Compound & Symmetry & System & Functional & Remark & Specific surface energy [J/m²] \\
\hline
orthorhombic Ba$_{8}$Sr$_{8}$Ti$_{15}$SnO$_{48}$ & Imm2 & (001) surface, another cut & DFT-r2SCAN & may be polar & 1.33 \\
La9Al5S21 & P63 & (10-10) surface & DFT-r2SCAN & - & 0.73 \\
Ru7B3 & P63mc & (21-30) surface & DFT-PBEsol & - & 3.07 \\
tetragonal Sc$_{2}$PdAl & P4/mmm & (101) surface & DFT-r2SCAN & - & 1.52 \\
Sc5ZrCo4 & P4/mmm & (001) surface & DFT-r2SCAN & - & 0.99 \\
Sr2CaMoO6 & P21/c & (11-3) surface & DFT-r2SCAN & - & 1.04 \\
hexagonal Pr$_{2}$Ir$_{3}$Al & P6$_{3}$/mmc & (10$\bar{1}$1) surface & DFT-PBEsol & - & 1.68 \\
Cu2VO3(AsO4) & Cc & (11-1) surface & r²SCAN+U+rVV10 & perhaps lowered by a distortion & 0.71 \\